{"formula": "ordered Zn0.5Cd0.5SnO3", "sg": "R3", "xc": "PBEsol+D3", "volume per atom [Å³/atom]": 12.0}
{"formula": "GdNbO4", "sg": "I41/amd", "xc": "SevenNet-0 (machine-learned potential)", "volume per atom [Å³/atom]": 15.6}
{"formula": "Ag3AuCa2Ge2S4Se4", "sg": "P2", "xc": "r²SCAN", "volume per atom [Å³/atom]": 24.3}
{"formula": "Cu4Hg2Si2S4Te3Se", "sg": "P1", "xc": "HSE", "volume per atom [Å³/atom]": 22.9}